Computed values

DFT-r2SCAN run on HgTi2C2 (P4mm, no. 99) finished: density of states within about 0.2 eV of the Fermi energy = 0.262 states/eV per atom
DFT-PBEsol run on PdTiZr2Si4 (Pm, no. 6), biaxial ε_∥ = -3.6%, (001) plane finished: calculated E_gap = 0.00 eV